According to r2SCAN+U, K2CdNiF6 (potassium cadmium nickel fluoride) (Fm-3m, cubic) has a field gradient Vzz (K) of 0.00 ×10²¹ V/m², a field gradient Vzz (Cd) of 0.018 ×10²¹ V/m², a field gradient's asymmetry (Cd) of 0.00, a field gradient Vzz (Ni) of 0.00 ×10²¹ V/m², a field gradient Vzz (F) of 8.95 ×10²¹ V/m² and a field gradient's asymmetry (F) of 0.00.
According to r2SCAN+rVV10, La4AuTe2Se (P2/m) has a field gradient Vzz (Se) of 1.20 ×10²¹ V/m² and a field gradient's asymmetry (Se) of 0.68.
At the r2SCAN+rVV10 level, Na2PaI8 (sodium protactinium iodide) (C2/m, monoclinic) shows a field gradient Vzz (Na) of -0.79 ×10²¹ V/m², a field gradient's asymmetry (Na) of 0.62, a quadrupole coupling size (Na) of 1.99 MHz and a highest NQR line (Na) of 1.06 MHz.
According to r2SCAN, LaRhGa2Si (lanthanum rhodium gallium silicide) (Imm2, orthorhombic) has a field gradient Vzz (Si) of -2.95 ×10²¹ V/m² and a field gradient's asymmetry (Si) of 0.26.
According to r2SCAN+U, BaNpTcO6 (barium neptunium technetium oxide) (P312, trigonal) has a field gradient Vzz (Ba) of -11.9 ×10²¹ V/m², a field gradient's asymmetry (Ba) of 0.00, a quadrupole coupling size (Ba) of 68.0 MHz, a highest NQR line (Ba) of 34.0 MHz, a field gradient Vzz (Tc) of 0.40 ×10²¹ V/m² and a field gradient's asymmetry (Tc) of 0.00.
According to r2SCAN, Ag2CuGeS4 (Pmn21, orthorhombic) has a field gradient Vzz (Ge) of 0.74 ×10²¹ V/m², a field gradient's asymmetry (Ge) of 0.91, a quadrupole coupling size (Ge) of 3.50 MHz and a highest NQR line (Ge) of 0.543 MHz.
At the r2SCAN level, intermetallic SrPt5Al2 (Immm, orthorhombic) shows a field gradient Vzz (Sr) of 2.83 ×10²¹ V/m², a field gradient's asymmetry (Sr) of 0.42, a quadrupole coupling size (Sr) of 20.9 MHz, a highest NQR line (Sr) of 3.43 MHz, a field gradient Vzz (Al) of -1.99 ×10²¹ V/m² and a field gradient's asymmetry (Al) of 0.92.
At the r2SCAN level, KEuFe4P4 (potassium europium iron phosphide) (P4/mmm, tetragonal) shows a field gradient Vzz (K) of -1.32 ×10²¹ V/m², a field gradient's asymmetry (K) of 0.01, a quadrupole coupling size (K) of 1.93 MHz, a highest NQR line (K) of 0.965 MHz, a field gradient Vzz (Eu) of -3.22 ×10²¹ V/m² and a field gradient's asymmetry (Eu) of 0.12.